DFT results

Task: estimate the r2SCAN with HSE06 band edges result for a Ge monovacancy in BaGe4Rh2S6 (space group Pbca, No. 61) (direct coordinates 0.08 0.62 0.92, Wyckoff symbol 8c) (remark: further charges may be stable).
Answer: (0/-2) thermodynamic transition level above the valence band edge 1.37 eV and (0/-2) thermodynamic transition level below the conduction band edge 0.69 eV

Task: estimate the r2SCAN+rVV10 with HSE06 band edges result for N replacing Se in BaCuSeTe2Y (space group Cmcm, No. 63).
Answer: (0/-1) thermodynamic transition level above the valence band edge 0.03 eV and (0/-1) thermodynamic transition level below the conduction band edge 1.24 eV